First-principles data

1. SiCl4 adsorbed on F-precovered (14.8 nm⁻²) Si-terminated Mo3Si(110), A = 1.35 nm²: rev-vdW-DF2 (remark: the surface itself rearranges; the layer has a lower arrangement that the search missed; may include a further rebuilding of the surface) sum of net atomic Bader charges over the adsorbate 0.03 e, Δφ on adsorption -0.02 eV, harmonic ν_max of the adsorbate 591 cm-1
2. Si(110) slab with H atoms on the remaining surface sites, band of the bend of SiH bonded to Ge and two Si (4 modes per cell) at the reacting site after the step Si2H6(g) → Si2H5* + H* (at two bonded surface atoms (bare Si and bare Ge)), simulation cell of 1.3 nm²: rev-vdW-DF2 (remark: not checked against measurements; the product may have lower forms) IR intensity per cell with the field normal to the surface 3.5 km/mol
3. adsorption of WF6 on InP(100)-(2×2) with P–P dimers, each bonded to one H, adsorbed without dissociation, 0.72/nm²: ωB97M-V//r2SCAN+rVV10 (remark: not checked against measurements) ΔE_ads (negative means binding) -0.61 eV
4. amorphous Al2O3 with 7.2×10¹⁴ F atoms/cm², ligand transfer F* + Zn(C2H5)2 → C2H5* + ZnF(C2H5), which hands C2H5 to a top Al atom (originally bonded to 2 O and 2 F), cell area 1.11 nm²: r2SCAN+rVV10 (remark: one patch of a glass that a learned potential made; the surface is metastable, as it has a lower form) d_C-Al (new bond, product) 1.93 Å
5. cubic WN (tungsten mononitride) (space group Pm-3m), Br at a vacancy trap on the N sublattice: r2SCAN+rVV10 on rescaled r2SCAN geometries (remark: not checked against measurements; the lowest interstitial has a host atom off its site, which may take a high barrier to reach; in the undisturbed crystal it would dissolve less, bind to vacancies much more strongly and perhaps move faster; the small cell strains the interstitial, raising its energy; the small cell strains the trapped impurity, raising its energy) common logarithm of the vacancy content per matrix atom that puts half of the Br in Br–vacancy complexes at 100 °C -39.3, common logarithm of the vacancy content per matrix atom that puts half of the Br in Br–vacancy complexes at 400 °C -21.4, common logarithm of the vacancy content per matrix atom that puts half of the Br in Br–vacancy complexes at 800 °C -13.1
6. amorphous solid Ti24W36N40, rapidly cooled from the liquid state: r2SCAN on PBEsol geometries (remark: its elements have begun to separate, so it may depend on the cell's size; a learned potential made the glass) approximate Ti contribution to the projected density of states at the Fermi level 36 %, approximate W contribution to the projected density of states at the Fermi level 57 %, approximate N contribution to the projected density of states at the Fermi level 7 %
7. the second transition state in the aqueous cleavage of the Si-N bond of Si(OPO(OH)2)(OH)2-NHSiH3 (a cluster model of nitride in phosphoric acid) by HF with H3PO4, 3 further explicit waters, etchant at 1 mol/L, its parts already together, associative path; at this point: Si-F forms and H transfer: B3LYP-D4/C-PCM d(Si–N) for the bond to the leaving group 1.935 Å, modulus of the imaginary frequency ω_i 74 cm-1, r(Si–F, forming) 2.544 Å, entering group–reaction centre–leaving group angle 76 deg
8. SiO2(101) (α-cristobalite, 4.9 single silanols/nm²), band of the Si-O stretch of OH bonded to Si (mixed with the motion of the slab's own bonds; the higher in wavenumber of 2 such; 2 modes per cell) at the reacting site before the step O-HfCl3* + N2H4 → O-HfCl2(NHNH2)* + HCl (earlier: HfCl4 binds at O-H and loses Cl as HCl), simulation cell of 1.6 nm²: r2SCAN+rVV10 (remark: such values missed their lab check in r2SCAN+rVV10) harmonic wavenumber of the lowest mode in the band 967 cm-1, harmonic wave number of the uppermost mode in the band 988 cm-1, harmonic IR band position for out-of-plane polarization 973 cm-1, ω_harm (E ∥ surface) 984 cm-1
9. Ru(PhEt)(chd) adsorbed on Ru(10-15) precovered with 11.8 H per nm², 1.69 nm² cell, PhEt: ethylbenzene, chd: 1,3-cyclohexadiene: r2SCAN+rVV10//rev-vdW-DF2 (remark: the same calculation in rev-vdW-DF2 missed its lab check on clean surfaces; an adsorbate's ring lies on the surface, and has nearly left its metal; a bond is so stretched that an adsorbate may be little more than its pieces; an adsorbed state may be short-lived) shift in adsorption energy vs. the clean surface (positive if weaker) 1.74 eV
10. AlN (aluminum nitride), gallium–lithium defect pair (Ga_Al–Li_Al), charge -1, spin 1/2, about Cs symmetry, nucleus: N with 3 Al at 1.88 to 1.89 Å and 1 Ga at 1.97 Å, 2.97 Å from the atom with the most spin: DFT-HSE06 ¹⁴N isotropic hyperfine coupling constant 3.46 MHz, axial part b of the ¹⁴N hyperfine interaction (A∥ = a_iso + 2b) 2.48 MHz, ¹⁴N quadrupole coupling constant e²qQ/h 1.10 MHz, asymmetry parameter of the electric-field-gradient (EFG) tensor 0.03, site spin magnetisation (Voronoi-cell integration) 0.043 electrons, s contribution to the site's PAW-sphere spin magnetisation 0.002 electrons
11. monoclinic hafnia (space group P2_1/c), nitrogen–zirconium defect pair (N_O–Zr_Hf), charge +2, spin 1/2, on the O site with 3 Hf at a mean 2.08 Å, about C1 symmetry, nucleus: Hf with 7 O at 2.06 to 2.28 Å, 3.09 Å from the atom with the most spin: DD-PBE0 on HSE06 geometries site spin magnetisation (Voronoi-cell integration) 0.006 electrons
12. a free-standing (101) film of 6 cation layers cut from anatase (I41/amd) TiO2, 2×1 cell, bare, doped with 1 Hf for Ti per 39 Å² cell, dopants in the middle layers: r2SCAN+rVV10 (remark: not checked against measurements) average change in bond vectors upon doping, cation layer 1 counted inward from the surface, mean over both sides 0.01 Å, average change in bond vectors upon doping, cation layer 2 counted inward from the surface, mean over both sides 0.01 Å, average change in bond vectors upon doping, cation layer 3 counted inward from the surface, mean over both sides 0.06 Å
13. Cl-terminated Ge(100)-(2×1), one Cl per dimer atom, after substituting F for 6.3 Cl per nm², reaction Cl(surface) + HF(g) → F(surface) + HCl(g), cell area 1.28 nm²: rev-vdW-DF2//r2SCAN+rVV10 (remark: r2SCAN+rVV10 missed its lab check on metals) mean energy of reaction for building up this coverage from zero 0.37 eV, incremental reaction energy, averaged from 4.7 per nm² up to this coverage 0.37 eV
14. α-quartz germania, aluminum–hydrogen defect pair (Al_Ge–H_i), charge +1, spin 1/2, about C1 symmetry, nucleus: O with 1 Al at 1.82 Å and 1 Ge at 1.83 Å, with the most spin: DD-PBE0 on HSE06 geometries (remark: HSE06, which gave the structure, may spread the hole too far) isotropic ¹⁷O HFCC -59.5 MHz, anisotropic ¹⁷O hyperfine coupling constant b (A∥ = a + 2b) -131 MHz, C_Q(¹⁷O) -13.7 MHz, site spin magnetisation (Voronoi-cell integration) 0.876 electrons
15. gas-phase ligand exchange between MoH2Cl2 and BH3 to form MoH3Cl and BH2Cl: ωB97X-D3(BJ) change in entropy from reactants to products at 298 K and 1 bar 6.0 J/(mol K), change in zero-point energy on reaction -0.1 kJ/mol
16. aqueous-phase scission of the Si-O linkage by HF with H3O⁺ in the Si(CH3)2(OH)-OSi(OH)3 cluster representing a low-κ organosilicate dielectric, 3 additional explicit water molecules, 1 M preassociated etchant, direct pathway without adduct formation: LC-ωPBE-D3(BJ)/SMD//B3LYP-D4 (remark: this method missed its lab check) Gibbs energy change ΔG for forming the prereaction complex from the separated reactants at 25 °C 13.5 kJ/mol, G(product complex) − G(separated reactants) at 25 °C 9.3 kJ/mol
17. a bilayer of GaSe-type In2SSe (Se-In-In-S from the bottom) on GaSe-type In2SSe (S-In-In-Se from the bottom) sliding from AbbA BccB to AbbA CaaC stacking, sites lettered from the bottom, anions in capitals: optB86b-vdW (remark: not checked against measurements; sensitive to the choice of valence shells) binding energy per area between adjacent layers 19.04 meV Å⁻², sliding activation barrier E_a 17.78 meV per unit cell, interlayer sliding barrier per unit area 1.319 meV Å⁻², peak interlayer shear stress τ_max 290 MPa
18. isolated molybdenum adatom on the (111) surface of platinum subjected to 1.5% tensile biaxial strain: transition-state theory on RPBE with PBEsol's prefactor (remark: not checked against measurements) single-path hopping rate in the most favorable direction at 25 °C 11000 s⁻¹, single-path hopping rate in the most favorable direction at 100 °C 600000 s⁻¹, single-path hopping rate in the most favorable direction at 250 °C 5.9e+07 s⁻¹, single-path hopping rate in the most favorable direction at 400 °C 7.5e+08 s⁻¹
19. protolytic ligand substitution of GaF3(g) with (CH3)3CNH2(g) that produces Ga((CH3)3CNH)F2(g) and releases HF(g): ωB97X-D3(BJ) change in entropy from reactants to products at 298 K and 1 bar -10.3 J/(mol K), change in zero-point energy on reaction -7.8 kJ/mol
20. surface reaction CHCCCHCO_ads → CHCCCH_ads + CO_ads over Ir(100): RPBE//rev-vdW-DF2 (remark: not checked against measurements) ΔE of reaction with adsorbates at infinite separation -1.36 eV
21. amorphous InGaZnO4 of low density (5.24 g/cm³), O atom (bonded to 1 In, 1 Ga and 1 Zn; 2.77 Å from the defect) at interstitial H (charge +1; as a hydroxyl; nearest metals Zn at 2.5 Å, Zn at 2.6 Å, Ga at 3.3 Å, Zn at 3.4 Å and In at 3.4 Å): DFT-r2SCAN (remark: such values missed their lab check; a learned potential made the glass; includes a lasting rearrangement of the glass) ¹⁷O QCC (C_Q) 5.52 MHz, EFG tensor asymmetry 0.21
22. (0001) face of 4H-SiC with each surface silicon capped by a single OH group, band of the antisymmetric N-C stretch of CH3 bonded to N (mixed with the rock of CH3 bonded to N; 3 modes per cell) at the reacting site after the step O-H* + Hf(NMe2)4 → O-Hf(NMe2)3* + HNMe2, simulation cell of 1.0 nm²: r2SCAN+rVV10 (remark: not checked against measurements; an idealized termination; the product may have lower forms) IR intensity per cell with the field normal to the surface 16 km/mol
23. one Ar guest atom on free-standing monolayer 1H-WSe2 with a top-and-bottom pair of V_Se (closest possible): RPBE-D3(0) on r2SCAN+rVV10 geometries (remark: r2SCAN+rVV10 missed its lab check on the few such cases measured; bonds of the sheet break open; new bonds form within the sheet; partly strain, at r2SCAN+rVV10's lattice constant) potential energy at the permeation saddle point relative to infinite gas–sheet separation 6.16 eV, translocation barrier measured from the physisorption minimum 6.33 eV
24. 2H-phase MoTe2 (P63/mmc) with 6.25% substitution of N for Te (dopant density 1.6×10²¹ cm⁻³), layered bulk, neutral dopants in a periodic supercell, undoped r2SCAN+rVV10 lattice parameters, without SOC: LAK on r2SCAN+rVV10 geometries (remark: not checked against measurements) theoretical second-lowest gap impurity band, mean position relative to the valence band maximum 1.18 eV, theoretical second-lowest gap impurity band minimum relative to the VBM 0.87 eV, theoretical second-lowest in-gap impurity-band top, E − E_VBM 1.34 eV, filling of the second-lowest impurity band in the gap 0.0 %, second-lowest in-gap impurity-band weight on N 0.0 %, N neighbor projection of the second-lowest in-gap impurity band 78 %